First-principles data

At the ωB97M-V//r2SCAN+rVV10 level, the reaction Zn* + F* + SiBr4(g) → ZnBr* + SiFBr3(g) at a top Zn atom (originally bonded to 5 F) on (110) facet of ZnF₂ (1.65 nm² cell) (remark: not checked against measurements) shows a reaction energy ΔE for taking up the ligand of -0.98 eV. According to r2SCAN+rVV10, a free-standing (110) slab of monoclinic (P21/c) Hf₀.₅Zr₀.₅O₂ with 8 cation layers (Hf and Zr in alternate planes, with 3 H2O taken up on each face per 38 Å² cell) (remark: not checked against measurements) has a ΔE vs. bulk m-phase (P21/c) and free H₂O at 0 K of -81.8 meV per cation and a parent-crystal ΔE vs. bulk monoclinic (P21/c) of 0.4 meV per cation. At the PBEsol level, wurtzite Al₀.₆₇Sc₀.₃₃N doped with 16.7% Gd on the cation sites (stress-free, one quasi-random Al24Sc16Gd8N48 cell) (remark: the same calculation in r2SCAN+rVV10 missed its lab check) shows an ordinary component of the high-frequency dielectric tensor, E ⊥ c of 6.04 and an ε∞ parallel to c of 6.29. According to transition-state theory on r2SCAN+rVV10, the reaction O-H* + SiMe3Cl → O-SiMe3* + HCl (SiMe3Cl = chlorotrimethylsilane) on amorphous HfO2 with 6.7 OH per nm² (1.19 nm² cell, gas at 10 Pa) (remark: this method missed its lab check on sticking probabilities; a lower path may exist; one patch of a glass that a learned potential made; the adsorbed product is no minimum) has a log10 of the net rate per site in s⁻¹ at 150 °C, for this reaction in the absence of competing ones of -1.9, a log10 of the net rate per site in s⁻¹ at 250 °C, for this reaction in the absence of competing ones of -1.6, a log10 of the net rate per site in s⁻¹ at 350 °C, for this reaction in the absence of competing ones of -1.3 and a log10 of the net rate per site in s⁻¹ at 450 °C, for this reaction in the absence of competing ones of -1.1. According to rev-vdW-DF2//r2SCAN+rVV10, the reaction H2(g) + Cl* → H* + HCl(g) (exchange with a surface group; the two bonds swap partners) at a surface Si atom on Si₀.₅Ge₀.₅(001)-2×1 with Cl surface coverage, in-plane lattice constant fixed to that of Si (ε = −2.0%) (2.36 nm² cell) (remark: not checked against measurements; one random arrangement of the alloy) has an adsorption energy prior to reaction, negative for binding of -0.04 eV, a reaction energy ΔE, separated reactants → separated products of 0.76 eV, an energy of the adsorbed products relative to the separated reactants, before desorption of 0.58 eV and a desorption energy E_des (gaseous product) of 0.18 eV. At the r2SCAN level, the CTB on (111) in cubic zinc sulphide (ZnS) [F-43m] (a rotation twin, under 2% tensile biaxial strain in the plane, repeated every 34 Å) (remark: not checked against measurements; a shift away from the gap comes only from the repetition) shows a calculated narrowing of the energy gap Eg of -0.015 eV, a ΔE_VBM (E_VBM minus that of the perfect crystal) of -0.005 eV and a ΔEc relative to the perfect crystal (positive = higher in energy) of 0.010 eV. According to RPBE ΔSCF on r2SCAN+rVV10 geometries, a surface Ti atom (bonded to 5 N, and to Cl of the adsorbate; 0.1 Å below the adsorbate-free surface's top heavy atom; one of 5 alike) beside intact adsorbed Si2Cl6 on bare TiN (100) substrate (coverage 0.86 per nm²) (remark: its lab check passed, but had no case like this; partly dissociated, with a bond stretched by over 18%) has a Ti 2p3/2 relative binding energy (substrate line set to zero) of 0.18 eV. According to rev-vdW-DF2, gaseous Sb2Cl10 (SMILES [Cl][Sb-]1([Cl])([Cl])([Cl])[Cl+][Sb-]([Cl])([Cl])([Cl])([Cl])[Cl+]1) (from the crystal with space group P21/c, 4 formula units per primitive cell) has an electric dipole moment of 0.00 D, a lowest harmonic vibrational wavenumber of 49 cm^-1 and a Sb-Cl bond length (avg.) of 2.438 Å. According to ωB97M-V/SMD//B3LYP-D4, the third intermediate in the aqueous cleavage of the Si-Ge bond of Si(GeH3)F2-GeH3 (a cluster model of SiGe) by HF2⁻ (3 further explicit waters, etchant at 1 mol/L, associative path; at this point: with the bond broken and a new group on the center) has an IAO-derived charge of the silicon center of 1.72 e and an IAO atomic charge on the departing Ge atom of -0.32 e. According to DD-RSH-CAM, interstitial Ru (Ruᵢ) in fluorite calcium fluoride (remark: a lower state may be missing; less sure for a partly filled d or f shell; the host's gap may be too wide; this method missed its lab check) has a (3+/2+) charge transition level above the VBM of 5.76 eV, a (3+/2+) charge transition level below the CBM of 7.59 eV, a (2+/+) charge transition level above the VBM of 6.92 eV, a (2+/+) charge transition level below the CBM of 6.42 eV, a (+/0) charge transition level above the VBM of 10.83 eV and a (+/0) charge transition level below the CBM of 2.52 eV. According to a collision-limit estimate on ωB97M(2)//PBE0-D3(BJ), the gas-phase reaction GaBr3(NCMe) → GaBr3 + MeCN (NCMe: acetonitrile) (remark: not checked against measurements) has a log10 k∞ (s⁻¹), upper bound, 200 °C of 8.5, a log10 k∞ (s⁻¹), upper bound, 300 °C of 10.1 and a log10 k∞ (s⁻¹), upper bound, 400 °C of 11.2. At the ωB97M-V//ωB97X-D3(BJ) level, gaseous ZnCl(AsH3) (name: (arsine)chlorozinc) (remark: not checked against measurements) shows an EA_ad (anion is a loosely bound fragment complex) of 2.18 eV. According to RPBE-D3//r2SCAN+rVV10, H₂S on hydroxylated m-ZrO₂(-111) (2.3 terminal OH, 2.3 bridging OH, 2.3 H₂O per nm²) (coverage 0.75 per nm², intact) (remark: not checked against measurements) has an Ead (negative values indicate attraction to the surface) of -0.53 eV. According to r2SCAN+rVV10 on rescaled r2SCAN geometries, interstitial B (Bᵢ) in orthorhombic titanium disilicide (TiSi₂) [Fddd] (most stable site, B next to 4 Si and 2 Ti, B taken from α-rhombohedral B) (remark: not checked against measurements) has a heat of solution without zero-point correction of 0.62 eV. According to optB88-vdW//rev-vdW-DF2, Mo(CH₃NCH₂)(N(CH₃)₂)* on Mo(321) (remark: the same calculation in rev-vdW-DF2 missed its lab check) has a formation energy w.r.t. Mo(s) + CH₄(g) + NH₃(g) + H₂(g) of 1.11 eV. At the r2SCAN+rVV10 level, the band of the bend of OH bonded to two Al and Hf (the higher in wavenumber of 2 such; 2 modes per cell) at the reacting site before the step O-HfCl3* + H2O → O-HfCl2(OH)* + HCl (earlier: HfCl4 binds at O-H and loses Cl as HCl) on hydroxylated α-Al₂O₃(0001) slab bearing 15.3 bridging OH per square nanometer of surface (1.4 nm² cell) (remark: such values missed their lab check in r2SCAN+rVV10) shows an intensity-weighted centroid of the harmonic frequencies of 1098 cm^-1 and a harmonic wavenumber after deuteration (H → D) of 817 cm^-1. At the transition-state theory on r2SCAN+rVV10 level, the reaction N-H* + MoCl5 → N-MoCl4* + HCl at a full inhibitor layer of (dimethylamino)trimethylsilane (bound by SiMe3(NMe2) + H* → SiC3H9* + C2H7N; 2.5 per nm²), less one molecule per cell, on amorphous Si₂N₂O surface terminated with 1.7 NH₂, 3.4 OH and 3.4 NH groups per nm² (1.18 nm² cell, gas at 10 Pa) (remark: not checked against measurements; its edge-sharing tetrahedra may be unusually reactive; one patch of a glass that a learned potential made; the slab has a lower form; with estimated vibrations) shows a log10 of the net rate per site in s⁻¹ at 250 °C, for this reaction in the absence of competing ones of -4.3, a log10 of the net rate per site in s⁻¹ at 400 °C, for this reaction in the absence of competing ones of -3.7 and a log10 of the net rate per site in s⁻¹ at 550 °C, for this reaction in the absence of competing ones of -3.3. According to detailed balance with unit sticking on optB88-vdW//rev-vdW-DF2, AlH₃(N(CH₃)₃)* on Ir(111) (remark: the same calculation in rev-vdW-DF2 missed its lab check on binding energies) has a log10 of the rate constant for desorption in s⁻¹ at 200 °C of -27.2, a log10 of the rate constant for desorption in s⁻¹ at 300 °C of -19.5 and a log10 of the rate constant for desorption in s⁻¹ at 400 °C of -14.1. According to a collision-limit estimate on r2SCAN-D4//PBE0-D3(BJ), the gas-phase reaction SiH2F2 → SiH2F + F (remark: not checked against measurements) has a log10 k∞ (s⁻¹), upper bound, 200 °C of -53.6, a log10 k∞ (s⁻¹), upper bound, 300 °C of -41.2 and a log10 k∞ (s⁻¹), upper bound, 400 °C of -32.4. According to binary-encounter-Bethe (BEB) theory on Hartree-Fock orbitals with an ωB97M-V threshold, gaseous Ge(SiH3)4 (name: tetrakis(silyl)germane) (remark: not checked against measurements) has a maximum of the total ionization cross section σ_ion(E) for electron collisions of 21.7 Å² and an electron ionization (EI) cross-section peak energy of 58 eV. At the RPBE ΔSCF on r2SCAN+rVV10 geometries level, a surface Ru atom (bonded to O and 9 Ru, and to N of the adsorbate; 0.9 Å below the adsorbate-free surface's top heavy atom) beside intact adsorbed ZrCp(NMe2)3 on Ru(0001)-(2×2) with 0.25 ML of O in hcp sites (coverage 0.99 per nm²) (remark: its lab check passed, but had no case like this) shows a Ru 3d5/2 core-electron binding energy (CEBE) from EF on a scale anchored to one measured line of 280.13 eV and a Ru 3d5/2 relative binding energy (substrate line set to zero) of 0.13 eV. According to HSE06 ΔSCF on r2SCAN+rVV10 geometries, an O atom (in ClMoO2; bonded to Mo, and to Zn of the surface) of the adsorbed product of the step O-H* + MoO2Cl2 → O-MoO2Cl* + HCl on hydroxylated wurtzite ZnO(0001), with 5.6 bridging OH per nm² (coverage 0.92 per nm²) (remark: its lab check passed, but had no case like this; the slab has an unscreened polarization field; the slab's own field lowers the top's lines by roughly 0.2 eV against the substrate's; the product may have lower forms; less sure, as electrons probably drifted into a level that the hole pulls down) has an O 1s core-level binding energy (CLBE, from the surface's pre-adsorption vacuum level, aligned to one measured peak) of 533.61 eV and an O 1s relative binding energy (substrate line set to zero) of 0.49 eV. According to ωB97M-V//ωB97X-D3(BJ), the gas-phase dissociation c-C5F8⁻ → C5F7⁻ (SMILES F[C]1C(F)=C(F)C(F)(F)C1(F)F) + F (parent molecule: octafluorocyclopentene) (remark: not checked against measurements) has a dissociation energy D_0 of 3.08 eV. At the LDA on r2SCAN+rVV10 geometries level, a Pca2_1 Hf₀.₅Zr₀.₅O₂(001) ferroelectric capacitor with RuAl(110) top and bottom electrodes in short circuit (6 cation planes thick, ordered alloy, CsCl-type RuAl strained to fit the film, abrupt single-domain model, polarization counted from cubic fluorite) (remark: the same calculation in r2SCAN+rVV10 missed its lab check; the film is so thin that its interfaces distort its middle; includes any change in the interface's bonding) shows a ΔφBn on switching P from pointing toward the electrode to pointing away from it of 0.09 eV. At the harmonic transition-state theory on optB88-vdW//rev-vdW-DF2 level, the reaction CH3C(CH)NCHCHNC(CH3)CH3* → CH3C(CH)NCHCHNC(CH2)CH3* + H* on Al/Ni-terminated NiAl(110) (remark: the same calculation in rev-vdW-DF2 missed its lab check on barriers) shows a log10(kf/s⁻¹) at 200 °C of 4.5, a log10(kf/s⁻¹) at 300 °C of 5.9, a log10(kf/s⁻¹) at 400 °C of 6.8 and a log10 of the site-normalized backward rate constant in s⁻¹ at unit coverages, 300 °C of 6.9. According to HSE06 ΔSCF, an In atom (bonded to 6 O at 2.07 to 2.46 Å; 3.1 Å from the defect's centre; 1.4 Å into the amorphous In3GaZn2O8 from the interface) at interstitial H (charge +1; 1.2 Å into the amorphous Al2O3 from the interface) in a stack of amorphous Al2O3 on amorphous In3GaZn2O8 (remark: atoms' shifts narrowly missed their lab check; one small model of the interface; includes a wider rearrangement of the stack) has an In 3d binding energy shift with respect to the same atom without the defect of 0.42 eV. At the HISS level, an N dangling bond (backed by three Ga) with added H near the interface of SiO2 on GaN(1-100) (0.9 Å into the GaN from interface 2) (remark: one site in one model; shallow levels aren't counted; a lower structure may be missing) shows a thermodynamically stable charge state for all Fermi levels in the GaN gap of 0.00 e. At the RPBE//rev-vdW-DF2 level, the dissociation of adsorbed CH₃NH into adsorbed CH₃ and NH on Si-terminated hexagonal MoSi₂(10-11) shows a reaction barrier measured from the adsorbed reactant of 2.33 eV. At the optB88-vdW//r2SCAN+rVV10 level, the reaction [C5H13O2Si]* + Ru(chd)(CO)3 → [C5H13O2Si]Ru(chd)(CO)2* + CO (Ru(chd)(CO)3 = tricarbonyl(1,3-cyclohexadiene)ruthenium) at a full inhibitor layer of trimethoxy(propyl)silane (bound by Si(nPr)(OMe)3 + H* → SiC5H13O2* + CH4O; 2.8 per nm²) on a-SiO₂ with a surface OH coverage of 4.1 per nm² (1.45 nm² cell) (remark: not checked against measurements; one patch of a glass that a learned potential made; the slab has a lower form) shows a reaction energy from the separated reactants to the adsorbed products of 0.84 eV and an overall reaction energy, separated reactants to separated products of 1.02 eV. At the HISS level, defect complex of an oxygen vacancy and an added fluorine atom near the a-HfO₂/a-In₃GaZn₂O₈ heterointerface (5.1 Å into the amorphous HfO2 from interface 1) (remark: one site in one model; the defect moves or rebonds away from this site; a lower structure may be missing; not checked against measurements) shows an energy change on passivation, atoms exchanged with F₂ molecules, Fermi level at midgap of amorphous In₃GaZn₂O₈ (negative if exothermic) of -3.78 eV and a reaction energy of passivation by HF with release of 1/2 H₂, Fermi level at midgap of amorphous In₃GaZn₂O₈ (negative = exothermic) of -0.74 eV. According to LAK on r2SCAN geometries, an O atom (neighbours Ga at 1.84 Å (which has 4 O), Ga at 1.86 Å (3 O), Ga at 1.94 Å (5 O); 3.21 Å from the defect) at an O vacancy holding one H (charge 0; as H on metal; the missing O was bonded to 3 Ga; nearest metals Ga at 1.6 Å, Ga at 1.8 Å, Ga at 2.0 Å, Ga at 3.5 Å and Ga at 3.5 Å) in amorphous gallium zinc oxide with an atomic Ga:Zn ratio of 5:1 (remark: not checked against measurements; a learned potential made the glass; the structure isn't a minimum in HSE06; this form is never the stable one in HSE06) has an isotropic component of the ¹⁷O hyperfine tensor of -42.8 MHz, a principal ¹⁷O HFCC (smallest in magnitude) of -29.5 MHz, an intermediate-magnitude principal value of the ¹⁷O hyperfine tensor of -29.9 MHz and a largest-magnitude principal value of the ¹⁷O hyperfine tensor of -69.1 MHz. At the rev-vdW-DF2 level, solid Sn(tBu)Cl3 (molecular crystal, space group P21/m, 2 formula units per primitive cell) shows a Sn-Cl bond length (avg.) of 2.383 Å, a Sn-C bond length (avg.) of 2.256 Å, a min. intermol. Cl-H dist. of 2.67 Å, a min. intermol. Cl-C dist. of 3.70 Å, a shortest intermolecular H···H distance of 2.53 Å and a min. intermol. Sn-Cl dist. of 3.88 Å.